First-principles data

potassium sodium bismuth bromide (KNa2BiBr6) (R3, no. 146) by r²SCAN shifted to the HSE06 gap+SOC => refractive index at 589 nm (E ⊥ c) 2.05, index of refraction along c at a wavelength of 589 nm 2.04